interstitial Au atom in fluorinated silicate glass (SiOF) containing 7% F, +3 charge state, Fermi level at the middle of the gap, averaged over supercells using the most stable site in each; DD-PBE0 on r²SCAN geometries (remark: not checked against measurements; the glass is a bond-switching model; charge or spin leaves the guest in some cells; an electronic state is unsure; this method may prefer other sites); solution energy relative to a free Au atom: 8.90 eV
low quartz (silica), C(O)-Cu(i), most stable geometry for each charge state; HSE06 (remark: the spin is unsure; not checked against measurements); E(+1/0) - E_VBM: 3.09 eV; pressure coefficient of the (+1/0) transition level relative to the valence band maximum: 52 meV/GPa; ∂(E_CBM − ε(+1/0))/∂P: 53 meV/GPa
zinc-blende ZnS(110) with a monolayer of H2S (one per top-layer Zn) that is one-third dissociated to SH and H, Cl atom (bonded to Zn of the surface; accepting 2 H bonds from S) of reacted HCl (split into Cl (on Zn) and H (on S)), coverage 0.82 × 10¹⁴ cm⁻²; HSE06 ΔSCF on r²SCAN+rVV10 geometries (remark: not checked against measurements; the surface is metastable, as it has a lower form; other products may be lower); Cl 2p3/2 XPS chemical shift referenced to the Cl atom bonded to H in the free HCl molecule: -4.59 eV
gaseous ScEtCl2, name: dichloro(ethyl)scandium; binary-encounter-Bethe (BEB) theory on G0W0 levels//ωB97X-D3(BJ) (remark: not checked against measurements); total electron ionization (EI) cross-section maximum: 16.7 Å²; peak position of the electron-impact ionization cross section: 70 eV